First-principles data

Compound  Space group  Case  Method  Result
trigonal AlGa3In2N6  No. 156  -  DFT-PBEsol  lowest zone-center optical phonon frequency (negative if imaginary) 56.66 cm-1
hexagonal AlInO3  No. 194  +1% [0001] uniaxial strain, lateral dimensions fixed  DFT-PBEsol  lowest zone-center optical phonon frequency (negative if imaginary) 89.77 cm-1; average high-frequency dielectric constant 3.980; mean long-wavelength refractive index 1.995; double refraction (ne − no) -0.050
rhombohedral As3GaIn3N  No. 160  -  PET-OMat-S (machine-learned potential)  lowest zone-center optical phonon frequency (negative if imaginary) -46.62 cm-1
CaMgSi  Pnma  +2.4% uniaxial strain along [001]  PET-OMat-S+D3(BJ) (machine-learned potential)  lowest zone-center optical phonon frequency (negative if imaginary) 120.8 cm-1
trigonal LaO3Y  No. 156  -  DFT-PBE  lowest zone-center optical phonon frequency (negative if imaginary) 112.7 cm-1; average high-frequency dielectric constant 4.610; mean long-wavelength refractive index 2.147
tetragonal C2La  -  +0.8% axial strain in the [001] direction  DFT-PBEsol  lowest zone-center optical phonon frequency (negative if imaginary) 293.4 cm-1
GeSi7  Pmm2  +4.5% shear strain between [100] and [010]  DFT (LDA)  lowest zone-center optical phonon frequency (negative if imaginary) 108.6 cm-1
monoclinic CaCdCl4  No. 10  -  PBE+D4  lowest zone-center optical phonon frequency (negative if imaginary) 51.61 cm-1
hexagonal MoN3W2  No. 187  -  DFT-PBEsol  lowest zone-center optical phonon frequency (negative if imaginary) 85.38 cm-1
GeSi3  P-4m2  +3.6% biaxial strain in the (100) plane, other dimensions held  DFT-PBE  lowest zone-center optical phonon frequency (negative if imaginary) 132.7 cm-1
orthorhombic O6Sn2TiZr  No. 38  -  MACE-MPA-0 (machine-learned potential)  lowest zone-center optical phonon frequency (negative if imaginary) -83.26 cm-1
tetragonal As2Ga3P  No. 119  -  DFT-PBEsol  lowest zone-center optical phonon frequency (negative if imaginary) 71.32 cm-1
monoclinic BeCd2HgTe4  No. 6  -  PET-MAD-S 1.6 (machine-learned potential)  lowest zone-center optical phonon frequency (negative if imaginary) 26.14 cm-1
CaAg5  P6/mmm  -  MACE-MPA-0 (machine-learned potential)  lowest zone-center optical phonon frequency (negative if imaginary) 25.62 cm-1
trigonal CNNb2  No. 164  (0001) in-plane biaxial strain of +2%  DFT-PBE  lowest zone-center optical phonon frequency (negative if imaginary) 153.8 cm-1
Sn3Ge3N8  R3  -  PET-MAD-S 1.6 (machine-learned potential)  lowest zone-center optical phonon frequency (negative if imaginary) 98.13 cm-1